Calculated properties

compound  symmetry  case  theory  result  expt.
InCrTeO6  P42nm  -  r2SCAN  crystal density 6.34 g/cm^3; E$_{compound}$ − E$_{competing}$ phases 40 meV/atom; cohesion energy 4.49 eV/atom  -
GdCoSi$_{2}$  Cmcm, #63  -  r2SCAN  crystal density 6.92 g/cm^3; E$_{compound}$ − E$_{competing}$ phases 5 meV/atom; cohesion energy 5.24 eV/atom; DOS at the Fermi level 0.41 per eV per atom  -
Ba$_{7}$Al$_{13}$  P$\bar{3}$m1, #164  -  r2SCAN  crystal density 3.99 g/cm^3; E$_{compound}$ − E$_{competing}$ phases 30 meV/atom; cohesion energy 3.32 eV/atom; DOS at the Fermi level 0.37 per eV per atom  density 3.87 g/cm³ (single crystal, measured density)
Sr2MnReO6  P21/c  -  r2SCAN  crystal density 6.78 g/cm^3; E$_{compound}$ − E$_{competing}$ phases 0 meV/atom; cohesion energy 5.64 eV/atom; DOS at the Fermi level 0.20 per eV per atom  -
Rb$_{2}$PaTaSe$_{6}$  P6$_{3}$/mmc, #194  -  r²SCAN+rVV10  crystal density 5.56 g/cm^3; E$_{compound}$ − E$_{competing}$ phases 38 meV/atom; cohesion energy 4.60 eV/atom; DOS at the Fermi level 0.22 per eV per atom  -
lead titanium oxide  Fd$\bar{3}$m, #227  -  r2SCAN  crystal density 7.48 g/cm^3; E$_{compound}$ − E$_{competing}$ phases 209 meV/atom; cohesion energy 5.54 eV/atom; DOS at the Fermi level 0.41 per eV per atom  PbTiO3 (P4mm): density 7.9 g/cm³ (single crystal)
Ta$_{2}$NbWCo$_{2}$  Fmm2, #42  -  r2SCAN  crystal density 13.99 g/cm^3; E$_{compound}$ − E$_{competing}$ phases 68 meV/atom; cohesion energy 6.71 eV/atom; DOS at the Fermi level 0.79 per eV per atom  -
SrLaCuCoO$_{5}$  P4mm, #99  -  r2SCAN  crystal density 6.15 g/cm^3; E$_{compound}$ − E$_{competing}$ phases 37 meV/atom; cohesion energy 5.41 eV/atom  -
radium bromide  Pnma, #62  -  PBE  crystal density 5.63 g/cm^3; cohesion energy 3.56 eV/atom  density 5.79 g/cm³ (orthorhombic, 298 K)
LaMoN$_{3}$  Pbcm, #57  -  r2SCAN  crystal density 6.19 g/cm^3; E$_{compound}$ − E$_{competing}$ phases 66 meV/atom; cohesion energy 5.82 eV/atom  -
Lu$_{10}$Mn$_{12}$CuC$_{18}$  I$\bar{4}$3m, #217  -  r2SCAN  crystal density 9.03 g/cm^3; E$_{compound}$ − E$_{competing}$ phases 12 meV/atom; cohesion energy 5.78 eV/atom; DOS at the Fermi level 0.13 per eV per atom  -
NaLi(N$_{3}$)$_{2}$  P$\bar{1}$, #2  -  r2SCAN  crystal density 1.92 g/cm^3; cohesion energy 4.06 eV/atom  -
Pb$_{2}$SbTe$_{2}$  R$\bar{3}$m, #166  spin-restricted  r²SCAN+rVV10  crystal density 7.94 g/cm^3; cohesion energy 3.14 eV/atom  -
Nb$_{2}$CoB$_{2}$  P4/mbm, #127  -  r2SCAN  crystal density 7.81 g/cm^3; E$_{compound}$ − E$_{competing}$ phases 17 meV/atom; cohesion energy 6.66 eV/atom; DOS at the Fermi level 0.31 per eV per atom  -
MnTiF$_{8}$  C2/m, #12  -  r²SCAN+U  crystal density 3.41 g/cm^3; E$_{compound}$ − E$_{competing}$ phases 57 meV/atom  -
K$_{6}$Mn$_{2}$Mo$_{5}$O$_{20}$  P1, #1  -  r²SCAN+U  crystal density 3.25 g/cm^3; E$_{compound}$ − E$_{competing}$ phases 45 meV/atom  -
Li$_{5}$Mn$_{4}$N$_{6}$  Cm, #8  -  r2SCAN  crystal density 4.29 g/cm^3; E$_{compound}$ − E$_{competing}$ phases 82 meV/atom; cohesion energy 3.85 eV/atom  -
W$_{2}$IrB$_{2}$  Fddd, #70  -  r2SCAN  crystal density 14.35 g/cm^3; E$_{compound}$ − E$_{competing}$ phases 944 meV/atom; cohesion energy 6.52 eV/atom; DOS at the Fermi level 0.37 per eV per atom  -
Ca$_{2}$LaOsO$_{6}$  Pc, #7  -  r2SCAN  crystal density 6.29 g/cm^3; cohesion energy 6.06 eV/atom  -
LiNiFe$_{2}$F$_{7}$  P$\bar{1}$, #2  -  r²SCAN+U  crystal density 4.09 g/cm^3; E$_{compound}$ − E$_{competing}$ phases 31 meV/atom  -
tetragonal BiOBr  P4/nmm  -  r²SCAN+D4  crystal density 7.97 g/cm^3; E$_{compound}$ − E$_{competing}$ phases -79 meV/atom  density 8.082 g/cm³ (tetragonal, 288 K)
TaMoC$_{2}$  P6$_{3}$/mmc, #194  -  PBE  crystal density 11.31 g/cm^3; E$_{compound}$ − E$_{competing}$ phases 215 meV/atom; cohesion energy 7.69 eV/atom; DOS at the Fermi level 0.49 per eV per atom  -
FeTiRuO6  P21  -  r²SCAN+U  crystal density 5.25 g/cm^3; E$_{compound}$ − E$_{competing}$ phases 19 meV/atom  -
Zr$_{2}$Ir  Fd$\bar{3}$m, #227  -  r2SCAN  crystal density 10.20 g/cm^3; E$_{compound}$ − E$_{competing}$ phases 71 meV/atom; cohesion energy 6.86 eV/atom; DOS at the Fermi level 1.03 per eV per atom  -
Lu$_{2}$Pt  Pnma, #62  -  r2SCAN  crystal density 13.06 g/cm^3; E$_{compound}$ − E$_{competing}$ phases -57 meV/atom; cohesion energy 5.83 eV/atom; DOS at the Fermi level 0.79 per eV per atom  -
TlSrF$_{4}$  P4/mmm, #123  -  PBE  crystal density 6.06 g/cm^3; E$_{compound}$ − E$_{competing}$ phases 48 meV/atom; cohesion energy 4.17 eV/atom; DOS at the Fermi level 0.36 per eV per atom  -
MnIr$_{3}$C  R3m, #160  -  PBE  crystal density 16.55 g/cm^3; E$_{compound}$ − E$_{competing}$ phases 380 meV/atom; cohesion energy 6.51 eV/atom; DOS at the Fermi level 0.68 per eV per atom  -
UFeSi$_{2}$  P2$_{1}$/m, #11  -  r2SCAN  crystal density 9.00 g/cm^3; cohesion energy 5.31 eV/atom; DOS at the Fermi level 0.22 per eV per atom  -
Ti$_{6}$Si$_{2}$B  P$\bar{6}$2m, #189  -  PBE  crystal density 4.44 g/cm^3; E$_{compound}$ − E$_{competing}$ phases -20 meV/atom; cohesion energy 5.89 eV/atom; DOS at the Fermi level 0.59 per eV per atom  -
Gd$_{3}$ZnGa$_{2}$Al$_{3}$  P$\bar{6}$2m, #189  -  r2SCAN  crystal density 6.66 g/cm^3; cohesion energy 3.91 eV/atom; DOS at the Fermi level 0.446 per eV per atom  -
Ti$_{3}$CuP$_{2}$  Pmc2$_{1}$, #26  -  r2SCAN  crystal density 5.33 g/cm^3; E$_{compound}$ − E$_{competing}$ phases 80 meV/atom; cohesion energy 5.10 eV/atom; DOS at the Fermi level 0.51 per eV per atom  -
NaAg2SI  P4/mbm  -  r²SCAN+rVV10  crystal density 5.47 g/cm^3; E$_{compound}$ − E$_{competing}$ phases 79 meV/atom; cohesion energy 2.97 eV/atom  -